* zinc-blende CaO: MACE-MPA-0+D3(BJ) (machine-learned potential) total energy with respect to the NaCl-type structure 236.6 meV/atom
* Ba1 O1 [P6₃/m]: PET-MAD-S 1.6 (machine-learned potential) total energy with respect to the NaCl-type structure 159.8 meV/atom
* SrTe [F-43m]: PBEsol total energy with respect to the NaCl-type structure 341.4 meV/atom
* SnTe [R3m]: MS1 total energy with respect to the NaCl-type structure -0.68 meV/atom